First-principles data

1. Mg4B6O12Se [I-43m, cubic]: r²SCAN bulk over shear modulus 2.26, longitudinal sound speed 9.42 km/s, transverse sound speed 4.97 km/s, mean sound speed 5.56 km/s, Debye temperature 767 K, minimum lattice thermal conductivity 2.3 W/(m K)
2. C16H16Cl4N2O6U [P-1, triclinic]: r2SCAN+rVV10 bulk over shear modulus 2.48, longitudinal sound speed 3.46 km/s, transverse sound speed 1.77 km/s, mean sound speed 1.98 km/s, Debye temperature 260 K, minimum lattice thermal conductivity 0.75 W/(m K)
3. LaAu6Al [P4/mmm, tetragonal]: r²SCAN (remark: metallic, and in good metals electrons carry most of the heat) bulk over shear modulus 6.85, longitudinal sound speed 3.12 km/s, transverse sound speed 1.09 km/s, mean sound speed 1.24 km/s, Debye temperature 135 K, minimum lattice thermal conductivity 0.39 W/(m K)
4. BiPd2Se3 [P-3m1, trigonal]: r²SCAN (remark: metallic, and in good metals electrons carry most of the heat) bulk over shear modulus 2.93, longitudinal sound speed 3.20 km/s, transverse sound speed 1.55 km/s, mean sound speed 1.74 km/s, Debye temperature 184 K, minimum lattice thermal conductivity 0.44 W/(m K)
5. L21 DyAu2In: r²SCAN (remark: metallic, and in good metals electrons carry most of the heat) bulk over shear modulus 4.32, longitudinal sound speed 3.19 km/s, transverse sound speed 1.34 km/s, mean sound speed 1.52 km/s, Debye temperature 164 K, minimum lattice thermal conductivity 0.43 W/(m K)
6. MgTiNi2Bi2 [I-42d, tetragonal]: r²SCAN bulk over shear modulus 1.77, longitudinal sound speed 4.44 km/s, transverse sound speed 2.52 km/s, mean sound speed 2.80 km/s, Debye temperature 312 K, minimum lattice thermal conductivity 0.74 W/(m K)
7. CaPtV2O8 [P-3m1, trigonal]: r²SCAN bulk over shear modulus 3.93, longitudinal sound speed 5.21 km/s, transverse sound speed 2.27 km/s, mean sound speed 2.57 km/s, Debye temperature 317 K, minimum lattice thermal conductivity 0.93 W/(m K)
8. V4GeC2P [P-6m2, hexagonal]: r²SCAN (remark: metallic, and in good metals electrons carry most of the heat) bulk over shear modulus 1.75, longitudinal sound speed 7.90 km/s, transverse sound speed 4.50 km/s, mean sound speed 5.00 km/s, Debye temperature 662 K, minimum lattice thermal conductivity 1.9 W/(m K)
9. V4O5F7 [P1, triclinic]: r2SCAN+U bulk over shear modulus 0.70, longitudinal sound speed 5.25 km/s, transverse sound speed 3.69 km/s, mean sound speed 4.00 km/s, Debye temperature 514 K, minimum lattice thermal conductivity 1.3 W/(m K)
10. C9H5N3S [P-1, triclinic]: r2SCAN+rVV10 bulk over shear modulus 2.20, longitudinal sound speed 3.64 km/s, transverse sound speed 1.94 km/s, mean sound speed 2.16 km/s, Debye temperature 292 K, minimum lattice thermal conductivity 0.86 W/(m K)
11. Na6PbI8 [Fm-3m, cubic]: r2SCAN+rVV10 bulk over shear modulus 1.71, longitudinal sound speed 2.61 km/s, transverse sound speed 1.50 km/s, mean sound speed 1.66 km/s, Debye temperature 152 K, minimum lattice thermal conductivity 0.29 W/(m K)
12. Mn2CrSe6 [C2/m, monoclinic]: r2SCAN+rVV10 (remark: metallic, and in good metals electrons carry most of the heat) bulk over shear modulus 2.65, longitudinal sound speed 3.22 km/s, transverse sound speed 1.62 km/s, mean sound speed 1.81 km/s, Debye temperature 195 K, minimum lattice thermal conductivity 0.47 W/(m K)